compound & symmetry & method & lightness in the CIE L*a*b* color space & redness (a*) & b* value & C*$_{ab}$ \\
\hline
Mg2PtCu & P4/mmm & r²SCAN & 88 & 0.00 & 2 & 2 \\